Calculations on orthorhombic Y3TaO7(110) with a fcc Au(111) overlayer with r2SCAN+rVV10 yield a shortest nearest-neighbour distance across the interface of 2.33 Å and an interfacial dipole of 1.19 eV.

Calculations on rhombohedral ZnSnF6(01-12) with a bcc Ta(110) overlayer with r2SCAN+rVV10 yield a shortest nearest-neighbour distance across the interface of 2.05 Å and an interfacial dipole of -0.806 eV.